Computed values

Compound & Symmetry & Case & Method & Near-Fermi-level density of states (DOS, window half-width ≈ 0.2 eV) [states/eV per atom] \\
\hline
TiSi(010) slab & No. 65 & 16.4 Å film & r2SCAN meta-GGA & 0.588 \\
Mo & - & (001) slab, about 11 Å thick & DFT (PBEsol) & 0.954 \\